Relaxed structures from a DFT study of the reaction Ni(EtCp)2* → Ni(cyclo[C(CHCH3)CHCHCHCH])(EtCp)* + H* on Ni/Si-terminated NiSi(111) precovered with 3.9 I per nm²

They can include metastable forms and reference structures, such as a clean host or a free molecule. Learned potentials proposed many of the starting structures, and made any amorphous part.

A slab (I6Ni56Si64), relaxed in rev-vdW-DF2 with the first 68 atoms held:
126
Lattice="12.7812 0 0 -2.3901 12.0786 0 0 0 27.5" pbc="T T F"
Si 12.391 1.375 6
Si 5.402 4.395 6
Si 11.195 7.415 6
Si 4.207 10.434 6
Ni 7.761 0.351 6.214
Ni 0.773 3.371 6.214
Ni 6.566 6.391 6.214
Ni -0.422 9.41 6.214
Si 2.795 2.331 6.349
Si 8.588 5.351 6.349
Si 1.6 8.37 6.349
Si 7.393 11.39 6.349
Si 8.068 2.721 6.425
Si 1.08 5.741 6.425
Si 6.873 8.76 6.425
Si -0.115 11.78 6.425
Ni 10.09 1.681 6.56
Ni 3.102 4.701 6.56
Ni 8.895 7.721 6.56
Ni 1.907 10.74 6.56
Si 5.46 0.657 6.774
Si 11.253 3.677 6.774
Si 4.265 6.697 6.774
Si 10.058 9.716 6.774
Ni 4.741 2.824 7.511
Ni 10.534 5.844 7.511
Ni 3.546 8.863 7.511
Ni 9.339 11.883 7.511
Ni 1.213 1.257 7.78
Ni 7.007 4.277 7.78
Ni 0.018 7.296 7.78
Ni 5.811 10.316 7.78
Si 7.483 0.404 8.517
Si 0.494 3.424 8.517
Si 6.288 6.443 8.517
Si -0.701 9.463 8.517
Ni 8.646 2.4 8.731
Ni 1.658 5.42 8.731
Ni 7.451 8.439 8.731
Ni 0.463 11.459 8.731
Si 10.668 1.36 8.866
Si 3.16 1.75 8.942
Si 3.68 4.379 8.866
Si 8.953 4.77 8.942
Si 9.473 7.399 8.866
Si 1.965 7.789 8.942
Si 2.485 10.419 8.866
Si 7.758 10.809 8.942
Ni 5.182 0.71 9.077
Ni 10.975 3.73 9.077
Ni 3.987 6.749 9.077
Ni 9.78 9.769 9.077
Si 6.345 2.706 9.291
Si -0.643 5.725 9.291
Si 5.15 8.745 9.291
Si -1.838 11.765 9.291
Ni -0.167 1.853 10.028
Ni 5.627 4.873 10.028
Ni -1.362 7.892 10.028
Ni 4.432 10.912 10.028
Ni 9.087 0.286 10.296
Ni 2.099 3.305 10.296
Ni 7.892 6.325 10.296
Ni 0.903 9.345 10.296
Si 8.368 2.453 11.033
Si 1.38 5.472 11.033
Si 7.173 8.492 11.033
Si 0.185 11.512 11.033
Ni 3.741 1.437 11.228
Ni 9.532 4.46 11.208
Ni 2.533 7.486 11.248
Ni 8.329 10.492 11.222
Si 5.774 0.391 11.397
Si 11.024 0.794 11.447
Si 11.541 3.398 11.408
Si 4.559 6.414 11.408
Si 10.365 9.444 11.42
Si 2.85 9.849 11.434
Si 4.037 3.802 11.454
Ni -0.953 5.756 11.547
Si 9.831 6.833 11.454
Ni 4.859 8.762 11.548
Ni 6.087 2.76 11.62
Ni -2.127 11.791 11.553
Si 1.44 1.735 11.783
Si 7.254 4.742 11.789
Si 0.244 7.753 11.776
Si 6.025 10.78 11.813
Ni 7.695 0.909 12.617
Ni 6.51 6.933 12.584
Ni 0.64 3.944 12.663
Ni -0.548 10 12.729
Ni 2.95 5.368 12.848
Ni 8.773 8.38 12.832
Ni 1.758 11.406 12.791
Ni 9.959 2.376 12.87
Ni 11.565 0.444 13.638
Si 3.394 1.373 13.609
Si 9.276 4.457 13.578
Si 2.21 7.44 13.635
Ni 3.36 9.504 13.631
Si 8.023 10.416 13.58
Ni 4.5 3.48 13.667
Ni 10.355 6.506 13.693
Si -0.383 5.573 13.862
Si 5.309 8.413 13.935
Si -1.556 11.625 13.928
Ni 1.081 1.74 13.982
Si 6.279 2.192 14.032
Ni 6.861 4.654 13.982
Si 4.893 5.87 13.977
Ni -0.101 7.776 13.974
Ni 5.684 10.692 14.036
Si 3.68 11.837 13.969
Si 11.838 2.759 14.121
Si 10.651 8.789 14.086
Si 9.384 0.56 14.173
Si 2.331 3.608 14.274
Si 8.119 6.66 14.269
Si 1.186 9.701 14.279
I 7.238 3.346 16.216
I 10.338 9.99 16.38
I 6.277 11.816 16.513
I 11.634 3.432 16.577
I 7.58 7.289 16.648
I 1.438 10.271 16.707
